[r2SCAN+rVV10] hydroxylated hexagonal La2O3(0001) slab with a surface OH concentration of 10.0 nm⁻², reaction Hf(NMe2)4 → Hf(NMe2)3* + NMe2* (Hf(NMe2)4 = tetrakis(dimethylamido)hafnium), 1.20 nm² periodic slab model (remark: the slab has a lower form; the surface has many forms, and lower ones may exist): dTS(Hf–O) of the bond formed in the reaction = 2.09 Å, dTS(N–La) of the bond formed in the reaction = 2.85 Å, dTS(Hf–N) of the bond cleaved in the reaction = 3.31 Å, lower limit on the imaginary-mode wavenumber at the TS = 54 cm-1
[r2SCAN+rVV10] amorphous SiO2 with 4.1 Si-CH3 per nm², reaction Hf(NEtMe)4 → Hf(NEtMe)3* + NEtMe* (opening one of the surface's Si-O bonds; Hf(NEtMe)4 = tetrakis(ethylmethylamido)hafnium), 1.45 nm² cell (remark: one patch of a glass that a learned potential made; the saddle covers only part of the step; the slab may have a lower form): dTS(Hf–O) of the bond formed in the reaction = 2.16 Å, dTS(N–Si) of the bond formed in the reaction = 1.89 Å, dTS(Hf–N) of the bond cleaved in the reaction = 2.42 Å, dTS(O–Si) of the bond cleaved in the reaction = 2.18 Å, lower limit on the imaginary-mode wavenumber at the TS = 74 cm-1, zero-point correction to the TS energy referenced to the separated reactants = 0.21 eV